First-principles data

Compound	Space group	Case	Method	Mean hole mass by G0W0 [mₑ]
cubic aluminum arsenide	-	-	G₀W₀@r2SCAN, with spin-orbit coupling where it matters, averaged at 300 K, over all directions	0.583
monoclinic wolframite scandium niobate	-	-	G₀W₀@r2SCAN, with spin-orbit coupling where it matters, averaged at 300 K, over all directions	3.12
CdSr2SbP	Cmc21	-	G₀W₀@r2SCAN, with spin-orbit coupling where it matters, averaged at 300 K, over all directions	0.536
Al3InN4	Cm	start: r²SCAN, carriers: holes	G₀W₀@r2SCAN, with spin-orbit coupling where it matters, averaged at 300 K, over all directions	1.30
SnHgLi2Se4	I-42m	-	G₀W₀@r2SCAN, with spin-orbit coupling where it matters, averaged at 300 K, over all directions	0.943
Al2BeSiN4	I-42m	-	G₀W₀@r2SCAN, with spin-orbit coupling where it matters, averaged at 300 K, over all directions	1.21
Ca2Hf7O16	R-3	-	G₀W₀@r2SCAN, with spin-orbit coupling where it matters, averaged at 300 K, over all directions	4.25
langasite-type TaAl3Sr3Si2O14	-	-	G₀W₀@r2SCAN, with spin-orbit coupling where it matters, averaged at 300 K, over all directions	2.81
Zn3MgO4	Cm	-	G₀W₀@r2SCAN, with spin-orbit coupling where it matters, averaged at 300 K, over all directions	1.89
Al2GeSe	P-4m2	-	G₀W₀@r2SCAN, with spin-orbit coupling where it matters, averaged at 300 K, over all directions	0.46
Ca2Ba2Sb2S	I4/mmm	-	G₀W₀@r2SCAN, with spin-orbit coupling where it matters, averaged at 300 K, over all directions	0.362